DFT results

zircon (ZrSiO4), V_Zr, charge +1, spin 1/2, about C1 symmetry, nucleus: Zr with 8 O at 2.09 to 2.30 Å, 4.21 Å from the atom with the most spin; hybrid DFT (HSE06) (remark: the state is in doubt; the isotropic part lacks core polarization); b(⁹¹Zr) (axial hf coupling, A∥ = a + 2b): -0.14 MHz
m-ZrO2, O_i, charge -1, spin 1/2, about C1 symmetry, nucleus: Zr with 8 O at 2.07 to 2.36 Å, 2.21 Å from the atom with the most spin; hybrid DFT (HSE06) (remark: this charge is never the stable one; the isotropic part lacks core polarization); b(⁹¹Zr) (axial hf coupling, A∥ = a + 2b): 0.49 MHz
HfZrO4 (Pc, #7), (Al_Hf + V_O) complex, polar orthorhombic phase, Hf and Zr in alternate (001) planes, charge 0, spin 1/2, on the O site with 2 Hf and 2 Zr at a mean 2.19 Å, about C1 symmetry, nucleus: Zr with 6 O at 2.04 to 2.28 Å, 3.45 Å from the atom with the most spin; PBEsol on HSE06 geometries (remark: hardly checked against measurements for such a metal; the orbital term is left out, and may be large; the isotropic part lacks core polarization); b(⁹¹Zr) (axial hf coupling, A∥ = a + 2b): -8.45 MHz